DFT results

Q: What does PBE+D3(BJ) give for MoReS4 (space group No. 164)?
A: The formation enthalpy is -0.69 eV per atom.